Calculated properties

luzonite Ga3AlAs4 (P-43m), Ba on Al's site, an ordered alloy
functional: DD-RSH-CAM
d_min(Ba–As), q = +1: 2.90 Å
Δr(Ba) from the lattice site, q = +1: 1.04 Å
d_min(Ba–As), q = 0: 2.94 Å
Δr(Ba) from the lattice site, q = 0: 0.96 Å
d_min(Ba–As), q = -1: 2.98 Å
Δr(Ba) from the lattice site, q = -1: 0.80 Å